DFT results

α-cristobalite SiO2(101) with 4.9 single silanols per nm², reaction O-H* + SiMe3(NMe2) + MeNH2 → O-SiMe3* + HNMe2 + MeNH2 (first ligand exchange), 1.63 nm² cell
functional: r²SCAN+rVV10
zero-point energy correction to the activation energy from the adsorbed state: -0.06 eV
ZPE(TS) − ZPE(separated reactants): -0.01 eV
zero-point correction to the co-adsorption energy of both molecules before reaction: 0.04 eV
ΔZPE of reaction (separated reactants → separated products): 0.05 eV

Cl-covered Si(001)-2×1, strained by −3.0% in its plane, reaction GeH4(g) + Cl* → H* + GeH3Cl(g) (exchange with a surface group; the two bonds swap partners) at a surface Si atom, 2.22 nm² cell
functional: r²SCAN+rVV10
zero-point energy correction to the activation energy from the adsorbed state: 0.00 eV
ZPE(TS) − ZPE(separated reactants): 0.02 eV
ZPE contribution to the adsorption energy of the precursor state before reaction: 0.02 eV
ΔZPE of reaction (separated reactants → separated products): 0.03 eV

otherwise clean Si(001)-2×1, reaction Cl* + H* → HCl(g) (recombinative desorption) at facing atoms of two dimer rows (Si-Cl and Ge-H), 2.36 nm² cell
functional: r²SCAN+rVV10
ZPE contribution to the activation energy: -0.11 eV

Cl-terminated Ge(111) (one Cl per surface Ge atom), etch step (*Ge)3GeCl + MeOH(g) → (*Ge)3Ge(OCH3) + HCl(g) (MeOH replacing Cl), in-plane cell area of 1.25 nm²
functional: r²SCAN+rVV10
ZPE correction to the activation energy from the adsorbed state: 0.03 eV
ΔZPE (separated reactants → TS): 0.05 eV
zero-point contribution to the adsorption energy of the reactant: 0.02 eV
ΔZPE of reaction (isolated reactants to isolated products): -0.11 eV

(0001) surface of β-Si<sub>3</sub>N<sub>4</sub> terminated by F (6.0 nm⁻²) and NH (6.0 nm⁻²), etch step (*N)2(*NH)SiF + HF(g) → (*N)2SiF2···*NH2 (HF adding across the Si-N back bond (to *NH)), in-plane cell area of 1.50 nm²
functional: r²SCAN+rVV10
ZPE correction to the activation energy from the adsorbed state: -0.02 eV
ΔZPE (separated reactants → TS): 0.04 eV
zero-point contribution to the adsorption energy of the reactant: 0.06 eV
ΔE<sub>ZPE</sub> for forming the product from the separated reactants: 0.17 eV